{"formula": "OH-terminated amorphous HfO2 (6.7 OH nm⁻²)", "case": "reaction C5H13O2Si* + H2 → C5H14O2Si + H* at a full inhibitor layer of trimethoxy(propyl)silane (bound by Si(nPr)(OMe)3 + H* → SiC5H13O2* + CH4O; 2.5 per nm²), 1.19 nm² supercell, gas pressure 10 Pa", "xc": "transition-state theory on ωB97M-V//r²SCAN+rVV10", "remark": "r2SCAN+rVV10 missed its lab check on layers' densities and losses; a higher saddle may lie on the way; one patch of a glass that a learned potential made; the loss may only thin the layer; the reference surface relaxed to a lower form", "log10 of net reaction events per site per second at 150 °C, disregarding competing reactions": -23.0, "log10 of net reaction events per site per second at 250 °C, disregarding competing reactions": -18.3, "log10 of net reaction events per site per second at 350 °C, disregarding competing reactions": -15.1, "log10 of net reaction events per site per second at 450 °C, disregarding competing reactions": -12.8}
{"formula": "gaseous Ru(CO)2(PMe3)⁻", "case": "doublet, anion of: dicarbonyl(trimethylphosphine)ruthenium", "xc": "ωB97X-D3(BJ)", "r(Ru-C) (center to ligand) [Å]": 1.854, "Ru–P distance [Å]": 2.201, "angle between two Ru–C bonds [degrees]": 125, "θ(C–Ru–P) [degrees]": 91}
{"formula": "deprotonation of [GeF2(OH)2(H2O)2] in water to give [GeF2(OH)3]⁻, H2O and H⁺", "xc": "LC-ωPBE-D3(BJ)/SMD//B3LYP-D4 with no outer waters and a literature proton hydration energy", "remark": "the same calculation in ωB97M-V/SMD missed its lab check; the method's mean absolute error on like measurements is 4.1 log units", "acidity constant pK_a at 25 °C": -4.9}
{"formula": "gas-phase dissociative electron attachment e⁻ + HfCl2(OtBu) → HfCl(OtBu) + Cl⁻", "xc": "B2GP-PLYP-D3(BJ)//ωB97X-D3(BJ)", "remark": "not checked against measurements; the spin-orbit correction may lower a closed shell slightly too much", "thermodynamic energy threshold E_thr at 0 K [eV]": 1.59}
{"formula": "IGZO", "sg": "P2/m, No. 10", "case": "(V_Ga–Sn_Ga) defect complex, Ga and Zn ordered in rows, charge -1, spin 1/2, about C1 symmetry, nucleus: O with 2 Ga at 1.88 to 2.21 Å and 2 Zn at 1.98 to 1.99 Å, 2.55 Å from the atom with the most spin", "xc": "HSE06", "remark": "this charge is never the stable one", "¹⁷O isotropic hyperfine coupling constant [MHz]": -24.3, "electron–nuclear dipolar coupling constant T for ¹⁷O (A∥ = A_iso + 2T) [MHz]": -14.1, "net spin within the atom's Voronoi cell [electrons]": 0.079, "local s-channel spin population (PAW-sphere projection) [electrons]": 0.004, "p-orbital spin population in the atom's PAW sphere [electrons]": 0.072}
{"formula": "scission of surface-bound CCHCHCHCC into surface-bound CCHCHCHC and a carbon adatom on Rh(111)", "xc": "rev-vdW-DF2", "remark": "this method missed its lab check", "activation energy (E_a) relative to the adsorbed reactant state [eV]": 0.83}
{"formula": "gas-phase ion-pair formation e⁻ + SiHEt → SiEt⁺ + H⁻ + e⁻", "xc": "CCSD(T)//ωB97X-D3(BJ)", "remark": "not checked against measurements", "thermodynamic energy threshold E_thr at 0 K [eV]": 9.29}
{"formula": "amorphous Ga-Zn oxide (Ga:Zn = 1:1)", "case": "O atom (bonded to 2 Ga and 1 Zn; to 2 Ga and 2 Zn without the defect; 2.82 Å from the defect) at an O vacancy (charge 0; the missing O was bonded to 1 Ga and 3 Zn; nearest metals Zn at 1.5 Å, Ga at 1.7 Å, Zn at 1.8 Å, Zn at 2.5 Å and Ga at 3.3 Å)", "xc": "HSE06 on r²SCAN geometries", "remark": "such values missed their lab check; a learned potential made the glass", "¹⁷O quadrupole coupling constant (C_Q) [MHz]": 3.70}
{"formula": "Cu2O", "sg": "Pn-3m", "case": "Zn on Cu's site, in its lowest form at each charge", "xc": "HSEsol", "remark": "not checked against measurements", "Ω_rel at q = 0 [Å^3]": 2.8}
{"formula": "surface-bound SiH2Cl on silicon-terminated CoSi2(111)", "xc": "rev-vdW-DF2", "net charge of the adsorbed species by Bader analysis [e]": -0.05, "adsorption-induced work function shift Δφ for a surface area of 1.12 nm² per adsorbate [eV]": 0.32, "harmonic ν_max of the adsorbate [cm-1]": 2093}
{"formula": "OH-terminated amorphous TiO2 (4.1 OH nm⁻²)", "case": "bis(ethylcyclopentadienyl)ruthenium adsorbed on a full inhibitor layer of (dimethylamino)trimethylsilane (bound by SiMe3(NMe2) + H* → SiC3H9* + C2H7N; 3.4 per nm²), 1.46 nm² supercell, gas pressure 10 Pa", "xc": "transition-state theory on r²SCAN+rVV10", "remark": "not checked against measurements; one patch of a glass that a learned potential made; with estimated vibrations", "log10 of the equilibrium fractional coverage of the molecular (non-dissociated) precursor state at 250 °C, ignoring its reactions": -8.1}
{"formula": "ordered Ga0.125Al0.875N", "sg": "Cm, No. 8", "case": "W_i, chemically ordered alloy", "xc": "G0W0@r²SCAN + r²SCAN relaxation energies", "remark": "a lower state may be missing; spin-orbit coupling matters here, and is left out; less sure for a partly filled d or f shell; a charge may not be stable; the host's gap may be too narrow; not converged with the cell's size; not checked against measurements", "(0/−) charge transition level above the VBM [eV]": 5.50, "(−/2−) charge transition level above the VBM [eV]": 5.51}
{"formula": "single gas-phase pair of neutral B and Tc atoms", "case": "for the lowest state found, signed by the polarity of the technetium end", "xc": "scalar-relativistic r²SCAN", "dipole moment μ at an interatomic distance of 1.5 Å [D]": 3.83}
{"formula": "α-cristobalite SiO2(101) with 4.9 single silanols per nm²", "case": "band of the Si-Cl stretch of Cl bonded to Si (mixed with the skeletal bend at Si bonded to two C, Cl and O; one mode per cell) at the reacting site after the step O-H* + SiMe3Cl → O-SiMe2Cl* + CH4, 1.6 nm² cell", "xc": "r²SCAN+rVV10", "remark": "not checked against measurements; the product may have lower forms", "absolute IR intensity A per cell (E-field perpendicular to the surface) [km/mol]": 7.6}
{"formula": "reaction SiHCH3* → CH3* + SiH* on Si/Ti-terminated C54-TiSi2(131) (axes a < b < c)", "xc": "rev-vdW-DF2", "remark": "not checked against measurements", "energy of reaction with all species adsorbed separately [eV]": 0.22}
{"formula": "proton bound to O at the head-to-tail 90° domain wall on (011) in polar orthorhombic (Pca21) HfO2", "case": "a twin that exchanges b and c, by the operation (a,c,b), charge +1, defect at (0.25, 0.75, 0.75) of the non-polar parent's cell, 3-fold O site, one defect per 74 Å² of wall, wall moving with oxygen staying in its cation tetrahedron", "xc": "PBEsol on r²SCAN+rVV10 geometries", "remark": "not checked against measurements", "domain-wall motion barrier without the defect, for the same wall area [eV]": 0.079}